DFT results

Q: What does r2SCAN ΔSCF on r2SCAN+rVV10 geometries give for a surface Ru atom (bonded to 6 Al and 4 Ru, and to 2 Cl of the adsorbate; 0.1 Å above the adsorbate-free surface's top heavy atom) beside reacted Si2Cl6 (split into Cl3Si2 (on Ru) and 3 × Cl (on Al and Ru)) on pristine RuAl(110) (coverage 1.00 × 10¹⁴ cm⁻²) (remark: its lab check passed, but had no case like this; other products may be lower)?
A: The Ru 3d5/2 BE shift from the substrate signal is 0.32 eV, the initial-state contribution to the Ru 3d5/2 core-level shift relative to the substrate peak is 0.46 eV and the Ru 3d5/2 XPS shift due to final-state effects, measured from the substrate's own peak is -0.14 eV.

Task: estimate the RPBE//rev-vdW-DF2 result for the reaction Ru(C6H6)(chd)* → Ru(cyclo[CCHCHCHCHCH])(chd)* + H* on Ru(0001) precovered with 3.8 CO per nm² (1.59 nm² cell, chd: 1,3-cyclohexadiene) (remark: the reactant is unbound in this method, so this means little).
Answer: activation barrier relative to the adsorbed reactant 0.67 eV